Calculated properties

formula; space group; system; functional; formation enthalpy [eV]
Ba2HgPSb; P-1; neutral P vacancy, 30-atom cell, from the pure elements; r²SCAN; 1.77
Al4PAsSb2; R3m; neutral Sb-on-P antisite, 32-atom cell, from the pure elements; MACE-MPA-0 (machine-learned potential); 0.64